Calculated properties

With r²SCAN+rVV10 with HSE06 band edges, we obtain for a fcc Co (111) contact to SrIn2P2 (0001) (remark: this method failed a lab check: a barrier's change between two metals on one substrate) an electron barrier height of 1.12 eV and a hole barrier height of -0.116 eV.